DFT results

According to MACE-MPA-0 (machine-learned potential), As3 B2 Sb1 (No. 164) (remark: doubtful: it includes the strain energy of another functional's geometry) has a ΔE_f of 0.3 eV atom⁻¹.
According to r2SCAN meta-GGA, antifluorite Mg2Sn (No. 225) has a ΔE_f of -0.3 eV atom⁻¹. Experimentally, it has a formation enthalpy of -18.3 kcal/mol (298 K).
At the DFT-LDA level, S1 Se2 Sn6 Te3 (No. 12) shows a ΔE_f of -0.3 eV atom⁻¹.
According to r2SCAN meta-GGA, Se1 Si1 Sr3 (No. 156) has a ΔE_f of -0.9 eV atom⁻¹.
According to GGA-PBE, Au1 Cl3 Li2 (No. 164) (remark: doubtful: it includes the strain energy of another functional's geometry) has a ΔE_f of -1.1 eV atom⁻¹.
According to LAK, Ba2SrTi3O9 (Cmmm) (remark: doubtful: it includes the strain energy of another functional's geometry) has a ΔE_f of -3.5 eV atom⁻¹.
At the PET-OMAD-S (machine-learned potential) level, In1 Pd2 Sb1 (No. 31) shows a ΔE_f of -0.5 eV atom⁻¹.
According to GGA-PBEsol, Ag5PdSn2 (Pmm2) (remark: doubtful: it includes the strain energy of another functional's geometry) has a ΔE_f of -0.1 eV atom⁻¹.
At the MACE-MPA-0 (machine-learned potential) level, Co1 Ge2 Ru3 Si2 (No. 6) shows a ΔE_f of -0.4 eV atom⁻¹.
According to r2SCAN meta-GGA, MoGeC2 (P3m1) has a ΔE_f of 0.5 eV atom⁻¹.
According to PBE+D3(BJ), B5 In1 N4 P2 (No. 156) has a ΔE_f of 0.1 eV atom⁻¹.
According to rSCAN, In1 N5 Sc4 (No. 166) (remark: doubtful: it includes the strain energy of another functional's geometry) has a ΔE_f of -1.7 eV atom⁻¹.
According to GGA-PBE, HfVSe4 (R-3m) (remark: doubtful: it includes the strain energy of another functional's geometry) has a ΔE_f of -0.6 eV atom⁻¹.
According to GGA-PBE, YAl3B2N6 (P3m1) (remark: doubtful: it relaxed to a cell whose proportions differ from the given one's by over 8%) has a ΔE_f of -0.4 eV atom⁻¹.
At the GGA-PBE level, Hf1 In6 Zr1 (No. 107) (remark: doubtful: it includes the strain energy of another functional's geometry) shows a ΔE_f of -0.2 eV atom⁻¹.
At the GGA-PBE level, Sn7Ge3Pb2 (P3m1) shows a ΔE_f of 0.1 eV atom⁻¹.